Calculated properties

Formula; Case; Method; Remark; net magnetisation per impurity atom [μB]; V magnetic moment [μB]; Spin magnetic moment on the atoms coordinating V [μB]
Si3Ge:V (P-4m2, [V] = 7.5×10²⁰ cm⁻³, 2.08% of Si sites); ordered alloy, charge-neutral dopants repeated periodically, Si_2Ge_2-coordinated site, cell at the pristine-host r2SCAN lattice, site symmetry mm2 (C2v), spin-orbit omitted; HSE06 on r²SCAN geometries; "not checked against measurements; another form is close in energy, and other methods may prefer it"; 1; 1.58; -0.26